formula & space group & case & method & remark & result \\
\hline
SrAlGaGe$_{2}$ & I$\bar{4}$m2, #119 & - & DFT (PBEsol) & - & density 5.090 g/cc; mean NN distance 2.762 angstrom; unit-cell parameter a 4.225 angstrom; lattice constant c 12.04 angstrom; Al-site bond length averaged over the 8 nearest neighbours 2.804 angstrom \\
MnAlF$_{5}$ & Immm, #71 & under biaxial strain of +2.4% in the (100) plane & PBEsol+U+SOC & - & total magnetic moment per atom 0.7 Bohr magnetons per atom \\
Ti3IrAgIn3 & P-6 & - & DFT (r2SCAN) & - & density 8.852 g/cc; mean NN distance 2.704 angstrom; unit-cell parameter a 7.473 angstrom; lattice constant c 3.057 angstrom; Ag-site bond length averaged over the 11 nearest neighbours 2.916 angstrom \\
Na3LiH4S4 & P1 & on the lattice of Na3LiH4Se4 & DFT (PBEsol) & - & lowest zone-centre optic mode frequency (negative when imaginary) 65.33 cm-1; relative permittivity ε$_{r}$ (electronic contribution, averaged over directions) 2.677; static refractive index n(0) averaged over directions 1.636 \\
KNa$_{2}$CdH$_{5}$ & Immm, #71 & with the lattice vectors of KNa$_{2}$MgH$_{5}$ & r2SCAN+D4 & - & lowest zone-centre optic mode frequency (negative when imaginary) 71.01 cm-1; relative permittivity ε$_{r}$ (electronic contribution, averaged over directions) 3.752; static refractive index n(0) averaged over directions 1.937 \\
Sr$_{2}$AgHg & Amm2, #38 & - & TPSS & - & DOS near E$_{F}$ (about ±0.2 eV) 0.669 states/eV per atom; mean Fermi velocity ⟨v$_{F}$⟩ 4.341 10⁵ m/s \\
Na2BaS2 & I4/mmm & - & BEEF-vdW & - & elastic stiffness coefficient c$_{13}$ 16.34 GPa; elastic stiffness coefficient c$_{33}$ 76.81 GPa; elastic stiffness coefficient c$_{44}$ 1.81 GPa; Hill-averaged Poisson ratio 0.378; longitudinal wave speed c$_{L}$ in a polycrystal 3.805 km/s; v$_{t}$ (polycrystal) 1.683 km/s \\
BeCN$_{2}$ & I$\bar{4}$m2, #119 & +1% uniaxial strain parallel to [001] & PET-OMat-S (machine-learned potential) & - & lowest zone-centre optic mode frequency (negative when imaginary) 354.3 cm-1; orientation-averaged phonon thermal conductivity at 300 K 54.35 W/(m·K); 300 K lattice thermal conductivity (LTC) transverse to the c axis 58.25 W/(m·K); κ$_{L}$ along the c axis at 300 K 46.56 W/(m·K); orientation-averaged phonon thermal conductivity at 300 K for isotopically pure material 54.48 W/(m·K) \\
ZrNiSb & P6$_{3}$mc, #186 & - & PET-OMat-S (machine-learned potential) & - & mean atomic volume 18 Å^3/atom \\
MgTiCuZn & F-43m & at 10 GPa & hybrid DFT (HSE06) & without LO-TO splitting & highest phonon wavenumber at q = 0 (without LO–TO splitting) 324 cm-1 \\
FrAgCu$_{2}$Se$_{2}$ & C2/m, #12 & - & DFT (r2SCAN) & - & min. Se–1NN distance 2.278 angstrom; first-shell Se bond distance (max.) 2.537 angstrom \\
CdHgSeS & Cc, #9 & - & HISS & - & calculated band-gap energy 1.3 eV \\
Nb2Mo2CN2 & Imm2 & - & PET-MAD-S 1.6 (machine-learned potential) & - & enthalpy of formation -0.6 eV per atom \\
Sc$_{2}$TeS & R$\bar{3}$m, #166 & - & DFT (r2SCAN) & doubtful & Drude plasma energy ħω_p along the c axis 1.097 eV; out-of-plane (c-axis) ρλ product 109.8 10⁻¹⁶ Ω m² \\
HgGa4P4Te & R3m & -3.6% biaxial strain in the (0001) plane & DFT-LDA & - & DOS near E$_{F}$ (about ±0.2 eV) 0.161 states/eV per atom; total energy per atom referenced to zero strain 25.24 meV atom⁻¹; ⟨σ$_{∥}$⟩ (tension positive) -5.162 GPa \\
AlAsSiS & P3m1 & - & HSE06+D3 & - & mean atomic volume 23 Å^3/atom \\
PtPbF$_{6}$ & R$\bar{3}$, #148 & - & PET-OMat-S (machine-learned potential) & - & K$_{0}$ 12 GPa \\
V$_{2}$S$_{5}$ & C2/c, #15 & with the lattice vectors of Ta$_{2}$S$_{5}$ & vdW-DF2 & - & DOS near E$_{F}$ (about ±0.4 eV) 0.428 states/eV per atom \\
Ti2Cr & Cmcm & at 4 GPa & DFT (r2SCAN) & - & DOS near E$_{F}$ (about ±0.2 eV) 1.282 states/eV per atom \\
Ta$_{2}$W$_{3}$C$_{5}$ & Amm2, #38 & - & DFT (PBEsol) & - & calculated band-gap energy 0.0 eV \\
GeSbTe$_{3}$ & R3m, #160 & -0.8% uniaxial strain parallel to [1$\bar{1}$00] & rVV10 & - & lowest zone-centre optic mode frequency (negative when imaginary) 37.32 cm-1 \\
Sr$_{2}$TeI$_{2}$ & P$\bar{3}$m1, #164 & +2% biaxial strain parallel to (0001), zero out-of-plane strain & DFT-LDA & without LO-TO splitting & highest phonon wavenumber at q = 0 (without LO–TO splitting) 148 cm-1 \\
Sc$_{2}$NiZn & P4/mmm, #123 & - & DFT-LDA & - & mean atomic volume 16 Å^3/atom \\
Y$_{3}$Ni$_{2}$Cu & P4/mmm, #123 & - & DFT (r2SCAN) & - & mean atomic volume 20 Å^3/atom \\
BiCuSeTe & R$\bar{3}$m, #166 & - & sX-LDA & - & calculated E$_{g}$ (direct) 0.944 eV \\
Ba$_{6}$PtAg & Amm2, #38 & - & DFT (r2SCAN) & - & lowest zone-centre optic mode frequency (negative when imaginary) -27.31 cm-1 \\
Ga5P2As2Sb & Imm2 & - & DFT (r2SCAN) & without LO-TO splitting & highest phonon wavenumber at q = 0 (without LO–TO splitting) 365 cm-1 \\
CsK3Te2 & P-4m2 & - & PET-MAD-S 1.6 (machine-learned potential) & - & G$_{Hill}$ 5.47 GPa; VRH Young's modulus 14.37 GPa; elastic stiffness coefficient c$_{11}$ 20.71 GPa; elastic stiffness coefficient c$_{12}$ 9.70 GPa; elastic stiffness coefficient c$_{13}$ 7.90 GPa; elastic stiffness coefficient c$_{33}$ 22.64 GPa \\
BaWSe$_{4}$ & I4$_{1}$/a, #88 & - & hybrid DFT (HSE06) & - & calculated band-gap energy 1.6 eV \\
Cd$_{3}$HgSTe$_{3}$ & P3m1, #156 & -1% uniaxial strain parallel to [11$\bar{2}$0] & DFT (r2SCAN) & - & mean transverse strain ε$_{trans}$ 0.339 % \\
wurtzite InN & P63mc & -0.8% uniaxial strain along [11-20] & PET-MAD-S 1.6 (machine-learned potential) & - & total energy per atom referenced to zero strain 0.453 meV atom⁻¹; σ (uniaxial, tension positive) -1.207 GPa \\
NbIrLi & P$\bar{6}$2m, #189 & - & DFT (PBEsol) & - & elastic stiffness coefficient c$_{44}$ 35.84 GPa; Hill-averaged Poisson ratio 0.358; longitudinal wave speed c$_{L}$ in a polycrystal 4.767 km/s; v$_{t}$ (polycrystal) 2.242 km/s; Debye temperature derived from elastic moduli 308.4 K \\